Simulation summary

At the DFT-PBEsol level, CaMg2Bi2 (P-3m1) (pressurized to 1 GPa) (remark: without LO-TO splitting) shows an ω_max(Γ) of 239 cm-1.
According to DFT-PBEsol, Ta2TiCo9 (P-3m1) (remark: without LO-TO splitting) has an ω_max(Γ) of 299 cm-1.
At the DFT-PBEsol level, Mg2CdZn2S5 (I-4m2) (+1.5% biaxial strain in the (001) plane) (remark: without LO-TO splitting) shows an ω_max(Γ) of 397 cm-1.
At the DFT-PBEsol level, PdNi2AgSn2 (Cmmm) (biaxial ε∥ = +1.6%, (100) plane) (remark: without LO-TO splitting) shows an ω_max(Γ) of 233 cm-1.
According to DFT-r2SCAN, Al5PAsSb3 (Imm2) (remark: without LO-TO splitting) has an ω_max(Γ) of 395 cm-1.
At the DFT-r2SCAN level, Mn3Co4Zn (R-3m) (remark: without LO-TO splitting) shows an ω_max(Γ) of 282 cm-1.
At the PET-MAD-S 1.6+D3(BJ) (machine-learned potential) level, PoO2 (Fm-3m) (biaxial ε∥ = +3%, (001) plane) (remark: without LO-TO splitting) shows an ω_max(Γ) of 473 cm-1.
According to DFT-HSE06, Ag2Ga2GeO6 (C2/m) (pressurized to 6 GPa) (remark: without LO-TO splitting) has an ω_max(Γ) of 695 cm-1.
At the DFT-HSE06 level, CaGaAlS4 (P4/nbm) (in the unit cell of SrGaAlS4) (remark: without LO-TO splitting) shows an ω_max(Γ) of 494 cm-1.
According to DFT (LDA), Ga2AlAsSb2 (P3m1) (+2.25% uniaxial deformation along [0001]) (remark: without LO-TO splitting) has an ω_max(Γ) of 326 cm-1.
According to r²SCAN+D3(BJ), C3IN (P21/m) (on the lattice of C3BrN) (remark: without LO-TO splitting) has an ω_max(Γ) of 2308 cm-1.
According to DFT-r2SCAN, BaSr2CdTe4 (Cmmm) (remark: without LO-TO splitting) has an ω_max(Γ) of 144 cm-1.